| Formula | Space group | Case | Theory | Remark | Result |
|---|---|---|---|---|---|
| Zn3HgSSe3 | No. 8 | - | DFT (LDA) | - | volume per atom 23 Å3/atom |
| Ni4Ag | Immm | - | BLYP | - | mean density of states in a window of roughly ±0.4 eV centred on EF 1.445 states/eV per atom; spin polarization near the Fermi level -57.34 %; maximum site-projected spin moment 0.580 μ_B |
| Ir2Si | No. 225 | - | PET-OMAD-S (machine-learned potential) | - | Voigt–Reuss–Hill shear modulus 72.75 GPa; Young's modulus (Voigt–Reuss–Hill average) 200.1 GPa; C11 458.2 GPa; C12 172.6 GPa; C44 44.66 GPa; Poisson's ratio (Voigt–Reuss–Hill average) 0.376 |
| antiperovskite PtMn3N | - | - | DFT-r2SCAN | not the ground state | mean density of states in a window of roughly ±0.2 eV centred on EF 0.468 states/eV per atom; spin polarization near the Fermi level -45.34 %; maximum site-projected spin moment 3.400 μ_B |
| AlNaMg2Te4 | No. 121 | at the lattice parameters of Mg2AgAlTe4 | DFT-HSE06 | - | calculated E_gap 3.4 eV |
| Pb4SnSe4Te | No. 160 | - | r²SCAN+rVV10 | - | volume per atom 29 Å3/atom |
| Al4BAs3Sb2 | No. 8 | - | HSEsol+SOC | - | volume per atom 23 Å3/atom |
| Cd2BeSTe2 | No. 119 | - | DFT (LDA) | - | lowest q = 0 optical phonon frequency ν_opt (minus sign if imaginary) 47.82 cm^-1 |